First-principles data

Zr2Nb3Al in R-3m by DFT (PBEsol) → density 7.10 g/cm³, states at Fermi level 1.32 per eV per atom
cubic Rb2TlBiF6 in Fm-3m by r²SCAN+rVV10 → volume 22.4 Å³/atom